First-principles data

HSE06-D3//r2SCAN+rVV10 predicts that aniline adsorbed on bare β-Ga2O3(010) (non-dissociative adsorption, θ = 0.73 nm⁻²) (remark: the surface is metastable, as it has a lower form) has an energy of adsorption, negative when adsorption is favorable of -2.30 eV.
r2SCAN gives Co at the (11-22)[1-100] symmetric tilt grain boundary in hcp Ru (substituting on the most open Ru site, one solute atom per 0.95 nm²) (remark: this method missed its lab check) an E_seg relative to a substitutional site in bulk Ru (negative if bound) of -0.05 eV.
rev-vdW-DF2 gives Ni(CH2CHCH) adsorbed on Si-terminated NiSi2(111) (remark: this method missed its lab check) a formation energy w.r.t. Ni(s) + CH4(g) + H2(g) of 2.81 eV.
rev-vdW-DF2 gives MoH((CH3)3CN)2Cl adsorbed on Mo(110) (remark: a ligand is bound by another atom than usual) a minimum Mo(ads)-Mo(surf) bond distance of 2.37 Å, a minimum adsorbate–surface N–Mo distance of 2.06 Å, a minimum adsorbate–surface Cl–Mo distance of 2.58 Å, a minimum adsorbate–surface H–Mo distance of 2.02 Å, a longest carbon-carbon bond length in the adsorbate of 1.54 Å and a d(Mo–N) in the adsorbate of 2.11 Å.
PBE0-D3(BJ)//ωB97X-D3(BJ) predicts that the gas-phase dissociation BCl2(dmp) → BCl(dmp) + Cl (dmp: 3-dimethylaminopropyl) (remark: not checked against measurements) has a ΔE_diss(0 K) of 4.96 eV.
B2GP-PLYP-D3(BJ)//ωB97X-D3(BJ) gives electron-attachment-induced dissociation of gaseous BiO into O⁻ and a neutral bismuth atom (remark: not checked against measurements) a 0 K thermochemical limit for the reaction of 2.39 eV.
ωB97M-V//r2SCAN+rVV10 gives the reaction O-H* + Ru(dmbd)(CO)3 → O-Ru(CO)3(dmbd·H)* (Ru(dmbd)(CO)3 = tricarbonyl(2,3-dimethylbutadiene)ruthenium) at a full inhibitor layer of (dimethylamino)trimethylsilane (bound by SiMe3(NMe2) + H* → SiC3H9* + C2H7N; 2.8 per nm²) on a-SiO2 slab with 4.1 surface OH per nm² (1.45 nm² supercell) (remark: not checked against measurements; a higher saddle may lie on the way; one patch of a glass that a learned potential made; the slab has a lower form) a transition-state energy relative to the separated reactants of 2.95 eV and an energy barrier with respect to the adsorbed state of 3.59 eV.
HSE06 on r2SCAN geometries predicts that an O atom (bonded to 1 In, 1 Ga and 1 Zn; 3.76 Å from the defect) at an O vacancy (charge +2; the missing O was bonded to 1 Ga and 3 Zn; nearest metals Zn at 2.1 Å, Zn at 2.1 Å, Ga at 2.1 Å, Zn at 2.3 Å and Ga at 3.1 Å) in InGaZnO4 in the amorphous phase (remark: such values missed their lab check; a learned potential made the glass) has a ¹⁷O quadrupole coupling constant (C_Q) of -4.19 MHz.
r2SCAN+rVV10 predicts that a free-standing (111) film of 5 cation layers cut from cubic P-43m ZrO2 (at -6% biaxial strain, bare, held to its symmetry) (remark: not checked against measurements; keeps its phase only while its symmetry is held; the k-mesh can miss a band edge) has an electron affinity (EA) based on the bulk conduction band edge, on the face with positive polarisation charge of 3.11 eV and an electron affinity of the P− face measured from the bulk E_C of 3.29 eV.
BEEF-vdW on rev-vdW-DF2 geometries predicts that an ordered monolayer of the thiol C6HF5S (R-SH → RS* + H*, R = pentafluorophenyl, H* on a surface anion) on α-Al2O3 (surface orientation (0001), no adsorbates) (remark: not checked against measurements; a small difference, which magnifies errors) has an incremental reaction energy per added molecule (2.56 → 3.41 nm⁻², negative if exothermic) of -1.3 eV.
r2SCAN predicts that layered hexagonal (held flat) AlN with Lu on 33.3% of the cation sites (clamped to the wurtzite phase's (0001) plane at -3% biaxial strain, one quasi-random Al32Lu16N48 cell) (remark: not checked against measurements) has a unit-cell parameter a of 3.216 Å and a lattice constant c of 5.190 Å.
r2SCAN with a full core hole predicts that the mean spectrum of 8 random O atoms in amorphous mixed oxide of indium, gallium and zinc in the atomic proportions 10:1:1 (melt-quench model no. 1, without defects, 1 eV smearing, energy calibration from the experimental ZnO peak position) (remark: such values missed their lab check; a learned potential made the glass) has an O K-edge absorption onset at a cross section of 0.25 Mb of 531.47 eV, an O K-edge XAS centroid (528–548 eV) of 538.28 eV, a location of the 1st of 2 maxima in the O K-edge absorption cross-section of 533.3 eV and an energy of the 2nd of 2 peaks in the O K-edge XANES of 538.2 eV.